Calculated properties

A neutral sulfur-on-tin antisite (next to 5 As and 1 S) in Sn₄As₃S in Cmmm, no. 65 (32-atom cell, chemical potentials of the pure elements) was studied in r2SCAN meta-GGA, where its E_form equals 0.63 eV. A film with its surfaces parallel to the (110) planes of intermetallic AuAg₄ (t_film ≈ 9 Å, surface ∥ parent {210}_cubic, outermost Ag → In) was studied in r2SCAN meta-GGA, where its work function Φ equals 4.24 eV. the tantalum tungsten oxide TaWO₄ in Cm, no. 8 was studied in TASK (remark: doubtful: the average over energy may be far from the value at the Fermi level itself, and can even change the other way), where its density of electronic states g(E) within roughly 0.4 eV on either side of the Fermi level equals 0.332 states/eV per atom. Within DFT-LDA, a 2D sheet of ordered ZrS₀.₅Se₁.₅ in Pmn2₁, no. 31 (layer count 2) (remark: doubtful) is found to have an ionization energy of 5.83 eV. AlB2-type ZrB2 in P6/mmm was studied in r2SCAN meta-GGA, where its density of electronic states g(E) within roughly 0.4 eV on either side of the Fermi level equals 0.089 states/eV per atom. Within DFT (PBEsol), a neutral vacancy on the zinc sublattice (next to 2 Sc, 4 Y and 8 Zn) in intermetallic YScZn₆ in P4/mmm, no. 123 (cell size N_atoms = 32) is found to have a density of electronic states g(E) within roughly 0.4 eV on either side of the Fermi level of 0.326 states/eV per atom. the scandium niobium silicide ScNbSi in I4/mmm, no. 139 was studied in DFT (PBEsol), where its E_form equals -0.67 eV atom⁻¹. intermetallic IrCo₂AgAl₄ in R-3m, no. 166 was studied in DFT (PBEsol), where its bulk modulus equals 177 GPa. the scandium indium gallium nitride Sc₃InGaN₅ in R3m, no. 160 was studied in DFT (PBEsol), where its computed widest DOS gap near the Fermi level EF equals 0.594 eV and its computed ε(lowest unoccupied) − ε(highest occupied) equals 0.594 eV. Within HSEsol, Na2AuSn3 in P63/mmc is found to have a computed ε(lowest unoccupied) − ε(highest occupied) of 0.000 eV. TlCdAsBr6 in P312 was studied in SevenNet-l3i5 (machine-learned potential), where its atomic volume equals 36.2 Å3/atom. A 2D sheet of O3-nickel dioxide (1L nanosheet) was studied in rVV10, where its cleaving energy equals 0.41 J m⁻². A neutral calcium-on-potassium antisite (site 2 of 2) in potassium calcium tin oxide K₂CaSnO₄ in P2/m, no. 10 (32-atom cell, chemical potentials of the pure elements) was studied in r²SCAN+D3(BJ)-ATM, where its E_form equals -1.03 eV. Within r2SCAN meta-GGA, intermetallic MgScCuZn in F-43m, no. 216 is found to have an atomic volume of 16.7 Å3/atom. Within PET-OMAD-S (machine-learned potential), La2IrRhB2N2 in P-4m2 is found to have a second-order elastic constant C11 of 225.4 GPa, a second-order elastic constant C12 of 121.4 GPa, a second-order elastic constant C13 of 90.52 GPa, a second-order elastic constant C33 of 283.9 GPa and a second-order elastic constant C44 of -49.60 GPa. Within r2SCAN meta-GGA, Mg6SeSTe4 in Cm is found to have a harmonic average of the effective mass of holes over crystal directions of 0.733 m_0 and a mixing enthalpy with respect to Imm2 Mg₃STe₂ and Imm2 Mg₃SeTe₂ of 0.472 meV/atom. A substitutional tin impurity at the chromium site (site 1 of 2) in manganese chromium titanium selenide MnCr₂TiSe₆ in R3, no. 146 (substituted fraction x = 1/6) was studied in r2SCAN meta-GGA, where its lattice parameter a equals 6.486 Å, its lattice parameter c equals 17.60 Å, its average distance from the dopant site to its 6 nearest neighbors equals 2.745 Å and its atomic volume change ΔΩ/Ω0 equals 3.411 %. Within r²SCAN+rVV10, a neutral vacancy on the nickel sublattice in scandium nickel fluoride ScNiF₅ in C2/c, no. 15 (cell size N_atoms = 28) (remark: not the ground state; doubtful: the run may have ended in a false, metastable or unconverged electronic or spin state) is found to have a cell spin magnetic moment of 8 μB and a largest on-site spin moment of 2.150 μB. Fe substituting for Cr in CrMnPd6 in P4/mmm (1 in 4) was studied in PET-OMat-S (machine-learned potential), where its ΔE_sub equals -0.04 eV. A substitutional cadmium impurity at the tungsten site in tungsten aluminum oxide WAlO₄ in Cmmm, no. 65 (substituted fraction x = 1/4) was studied in r2SCAN meta-GGA, where its density of electronic states g(E) within roughly 0.4 eV on either side of the Fermi level equals 0.003 states/eV per atom. Within N12, the (010) intermetallic AuCuNi₃Sn₂ surface in Cm, no. 8 (slab thickness = 9.8 Å) is found to have a density of electronic states g(E) within roughly 0.2 eV on either side of the Fermi level of 0.640 states/eV per atom. Within BLYP, Ga substituting for B (site 3 of 4) in FeCo2NiB4 in Pm (1 in 16) is found to have a density of electronic states g(E) within roughly 0.4 eV on either side of the Fermi level of 0.431 states/eV per atom. Within r2SCAN meta-GGA, Ru substituting for Ir (next to 6 Hf, 4 Ir and 2 Mg) in MgHf5Ir6 in C2/m (1 in 12) is found to have a lattice parameter a of 8.298 Å, a unit cell dimension b of 13.16 Å, a lattice parameter c of 4.394 Å, an average distance from the dopant site to its 12 nearest neighbors of 2.905 Å and an atomic volume change ΔΩ/Ω0 of -0.103 %. CuAsSe₂ in Pna2₁, no. 33 was studied in PET-OMAD-S (machine-learned potential) (remark: doubtful: it relaxed to a cell whose proportions differ from the given one's by over 8%), where its VRH shear modulus G equals 14.99 GPa, its E_Hill equals 40.11 GPa, its ν (Hill average) equals 0.338, its speed of sound (longitudinal, polycrystalline) equals 3.303 km s⁻¹, its polycrystalline transverse sound velocity equals 1.633 km s⁻¹ and its θD from elastic constants equals 195.1 K.